Simulation summary

rock-salt indium(III) arsenide by AM05 => density of states within about 0.2 eV of the Fermi level 0.580 states/eV per atom, mean Fermi velocity 8.320 10⁵ m/s